a-InGaZnO4 (cooling rate 270 K/ps), Zn atom (bonded to 4 O; 3.76 Å from the defect) at interstitial H (charge -1; as H on metal; nearest metals Zn at 1.6 Å, In at 2.1 Å, Ga at 2.3 Å, Ga at 2.9 Å and Ga at 3.0 Å) / r2SCAN (remark: such values missed their lab check; a learned potential made the glass; usually not the lowest form at this charge) / QCC C_Q for Zn-67: 15.8 MHz / electric field gradient asymmetry parameter: 0.76
indium zinc oxide (amorphous, 1 In per 3 Zn), Zn atom (bonded to 4 O; 3.15 Å from the defect) at interstitial H (charge -1; as a hydroxyl; nearest metals Zn at 2.3 Å, Zn at 2.5 Å, Zn at 2.6 Å, In at 2.7 Å and Zn at 3.0 Å) / r2SCAN (remark: such values missed their lab check; a learned potential made the glass; it may ionize in a larger cell; metals trap two of the electrons, and in HSE06 such forms are almost never as stable as charge +1) / QCC C_Q for Zn-67: 15.0 MHz / electric field gradient asymmetry parameter: 0.50
gallium zinc oxide (amorphous, 2 Ga per 1 Zn), Zn atom (bonded to 4 O; 3.40 Å from the defect) at interstitial H (charge -1; as a hydroxyl; nearest metals Ga at 2.5 Å, Ga at 2.5 Å, Zn at 2.9 Å, Ga at 3.0 Å and Ga at 3.2 Å) / r2SCAN (remark: such values missed their lab check; a learned potential made the glass; metals trap two of the electrons, and in HSE06 such forms are almost never as stable as charge +1; includes a lasting rearrangement of the glass) / QCC C_Q for Zn-67: 26.2 MHz / electric field gradient asymmetry parameter: 0.23
amorphous In-Ga-Zn oxide (In:Ga:Zn = 1:3:6), Zn atom (bonded to 4 O at 1.91 to 2.11 Å), defect-free, quenched sample 2 / HSE06 on r2SCAN geometries (remark: such values missed their lab check; a learned potential made the glass; the sign means little, as η is near 1) / QCC C_Q for Zn-67: -18.9 MHz
amorphous indium gallium zinc oxide with an atomic ratio of In:Ga:Zn = 1:1:4, Zn atom (bonded to 4 O; to 5 O without the defect; 2.56 Å from the defect) at an O vacancy holding one H (charge -1; as H on metal; the missing O was bonded to 1 Ga and 3 Zn; nearest metals Ga at 1.7 Å, Zn at 2.0 Å, Zn at 2.5 Å, Zn at 2.6 Å and Zn at 3.3 Å) / HSE06 on r2SCAN geometries (remark: such values missed their lab check; a learned potential made the glass; it may ionize in a larger cell; metals trap two of the electrons, and in HSE06 such forms are almost never as stable as charge +1; includes a lasting rearrangement of the glass) / QCC C_Q for Zn-67: 27.9 MHz
amorphous Ga-Zn oxide (Ga:Zn = 1:5), Zn atom (bonded to 3 O; 3.89 Å from the defect) at an O vacancy holding one H (charge +1; as H on metal; the missing O was bonded to 4 Zn; nearest metals Zn at 1.7 Å, Zn at 2.1 Å, Zn at 2.7 Å, Zn at 2.7 Å and Ga at 3.2 Å) / LAK on r2SCAN geometries (remark: such values missed their lab check; a learned potential made the glass) / QCC C_Q for Zn-67: 52.7 MHz
indium zinc oxide (amorphous, 1 In per 2 Zn), Zn atom (bonded to 4 O at 1.97 to 2.05 Å), no defects, quench #1 / r2SCAN (remark: such values missed their lab check; a learned potential made the glass) / QCC C_Q for Zn-67: 16.8 MHz / electric field gradient asymmetry parameter: 0.19
amorphous In-Ga-Zn oxide (In:Ga:Zn = 3:1:2), Zn atom (bonded to 4 O; 3.19 Å from the defect) at an O vacancy (charge +2; the missing O was bonded to 1 In and 2 Zn; nearest metals Zn at 2.2 Å, In at 2.6 Å, Zn at 2.9 Å, Zn at 3.2 Å and In at 3.2 Å) / r2SCAN (remark: such values missed their lab check; a learned potential made the glass) / QCC C_Q for Zn-67: 29.1 MHz / electric field gradient asymmetry parameter: 0.16
indium zinc oxide (amorphous, 1 In per 5 Zn), Zn atom (bonded to 4 O; 3.34 Å from the defect) at an O vacancy holding one H (charge +1; as H on metal; the missing O was bonded to 1 In and 3 Zn; nearest metals Zn at 1.9 Å, Zn at 2.0 Å, In at 2.4 Å, Zn at 2.8 Å and Zn at 3.1 Å) / LAK on r2SCAN geometries (remark: such values missed their lab check; a learned potential made the glass) / QCC C_Q for Zn-67: 25.6 MHz
amorphous indium gallium zinc oxide with an atomic ratio of In:Ga:Zn = 5:1:6, Zn atom (neighbours O at 1.87, 1.89 and 1.99 Å; nearest metal Zn at 2.66 Å; 2.62 Å from the defect) at an O vacancy (charge +2; the missing O was bonded to 2 In and 2 Zn; nearest metals In at 2.5 Å, Zn at 2.6 Å, Zn at 2.6 Å, Zn at 2.6 Å and In at 2.7 Å) / HSE06 on r2SCAN geometries (remark: such values missed their lab check; a learned potential made the glass) / QCC C_Q for Zn-67: 48.4 MHz / electric field gradient asymmetry parameter: 0.62
amorphous indium gallium zinc oxide with an atomic ratio of In:Ga:Zn = 1:1:2, Zn atom (bonded to 3 O; to 4 O without the defect; 3.28 Å from the defect) at interstitial H (charge -1; as a hydroxyl; nearest metals Ga at 2.5 Å, Zn at 2.8 Å, In at 2.9 Å, Ga at 3.0 Å and Zn at 3.3 Å) / LAK on r2SCAN geometries (remark: such values missed their lab check; a learned potential made the glass; metals trap two of the electrons, and in HSE06 such forms are almost never as stable as charge +1; includes a lasting rearrangement of the glass) / QCC C_Q for Zn-67: 21.7 MHz